Sc4GaN5 (I4/m, no. 87), using the Sc4InN5 cell parameters / r2SCAN+rVV10 / computed smallest direct gap 1.754 eV
BeMgCd2Te4 (P-42m, no. 111), -1.6% equibiaxial strain in (001) / DD-r2SCANH / computed smallest direct gap 2.740 eV
InGaAlBP4 (I-4) / GGA-PBEsol / computed smallest direct gap 1.072 eV
silicon ditelluride (Ibam, no. 72) / DD-PBE0 / computed smallest direct gap 1.368 eV